Task: estimate the GGA-PBEsol result for trigonal CsNaSeF6 (P312) (-1% biaxial strain in the (0001) plane).
Answer: total (electronic + ionic) dielectric constant 7.9

Task: estimate the r2SCAN+D3(BJ) result for rhombohedral CaMgAsCl (R-3m).
Answer: hole conductivity effective mass (directional harmonic mean) 0.553 m₀